Calculated properties

Task: estimate the DFT (r2SCAN) result for a (110) film of W2Mo3 (about 9 Å thick, with Nb for the outermost Mo).
Answer: density of states within about 0.2 eV of the Fermi level 0.699 states/eV per atom